| compound | symmetry | case | method | result |
|---|---|---|---|---|
| FeLi2Ni9 | P4/mmm | with the lattice vectors of FeNi9Cu2 | r2SCAN | average distance from each atom to its closest neighbor 2.469 Å; mean distance d_avg of the 12 nearest atoms from the Li site 2.480 Å |
| CoNiP4W2 | P-3m1 | +4.5% [0001]/[1-100] shear strain | r2SCAN | average distance from each atom to its closest neighbor 2.281 Å; shortest center-to-vertex distance in the Co coordination polyhedron 2.225 Å; maximum distance from Co to its first-shell neighbors 2.294 Å |
| F3NiTl | Pm-3m | with the lattice vectors of TlPdF3 | r2SCAN | average distance from each atom to its closest neighbor 2.314 Å; mean distance d_avg of the 6 nearest atoms from the Ni site 2.137 Å |
| CaNi3Si2 | P6/mmm | +2% biaxial strain in the (10-10) plane, other dimensions held | r2SCAN | average distance from each atom to its closest neighbor 2.466 Å; shortest center-to-vertex distance in the Ni coordination polyhedron 2.350 Å; maximum distance from Ni to its first-shell neighbors 2.641 Å |
| CoI3 | C2/m | uniaxial [010] strain of +1.6%, laterally clamped | r2SCAN+rVV10 | average distance from each atom to its closest neighbor 2.597 Å; shortest center-to-vertex distance in the I coordination polyhedron 2.592 Å; maximum distance from I to its first-shell neighbors 2.611 Å |
| Cl6MnTi | R-3 | +2.25% [11-20]/[0001] shear strain | HSE06 | average distance from each atom to its closest neighbor 2.362 Å; shortest center-to-vertex distance in the Ti coordination polyhedron 2.337 Å; maximum distance from Ti to its first-shell neighbors 2.342 Å |
| IrRe3 | Pm-3m | with the lattice vectors of Mn3Ir | r2SCAN | average distance from each atom to its closest neighbor 2.773 Å; mean distance d_avg of the 12 nearest atoms from the Re site 2.773 Å |
| D019 Ni3Sn | - | uniaxial [11-20] strain of +3%, laterally clamped | r2SCAN | average distance from each atom to its closest neighbor 2.555 Å; shortest center-to-vertex distance in the Ni coordination polyhedron 2.526 Å; maximum distance from Ni to its first-shell neighbors 2.840 Å |
| CdHgZn2S4 | I-42m | on the lattice of MgHgZn2S4 | HSE06 | average distance from each atom to its closest neighbor 2.386 Å; mean distance d_avg of the 4 nearest atoms from the Cd site 2.509 Å |
| CSi4Sn | P3m1 | (0001) biaxial strain, ε∥ = -3%, ε⊥ = 0 | r2SCAN+rVV10 | average distance from each atom to its closest neighbor 2.154 Å; shortest center-to-vertex distance in the Sn coordination polyhedron 2.330 Å; maximum distance from Sn to its first-shell neighbors 2.631 Å |
| FeNi14Pt | Amm2 | (100) biaxial strain, ε∥ = -2.25%, ε⊥ = 0 | PBEsol | average distance from each atom to its closest neighbor 2.412 Å; shortest center-to-vertex distance in the Fe coordination polyhedron 2.417 Å; maximum distance from Fe to its first-shell neighbors 2.488 Å |
| Ir2LaZn2 | I4/mmm | +5.4% [100]/[001] shear strain | r2SCAN | average distance from each atom to its closest neighbor 2.590 Å; shortest center-to-vertex distance in the Ir coordination polyhedron 2.475 Å; maximum distance from Ir to its first-shell neighbors 2.504 Å |
| AuCu2Fe | R-3m | with the lattice vectors of FePd2Au | PBEsol | average distance from each atom to its closest neighbor 2.646 Å; mean distance d_avg of the 12 nearest atoms from the Cu site 2.742 Å |
| CuNiAgIn | Pmm2 | on the lattice of CuAuAgIn | PBEsol | average distance from each atom to its closest neighbor 2.754 Å; mean distance d_avg of the 12 nearest atoms from the Ni site 2.849 Å |
| AuCdF5 | P-1 | with the lattice vectors of CaAuF5 | PBEsol | average distance from each atom to its closest neighbor 1.992 Å; mean distance d_avg of the 6 nearest atoms from the Cd site 2.250 Å |
| B2IrPdSc | I-4m2 | with the lattice vectors of ScIrCoB2 | r2SCAN | average distance from each atom to its closest neighbor 2.132 Å; mean distance d_avg of the 4 nearest atoms from the Pd site 2.204 Å |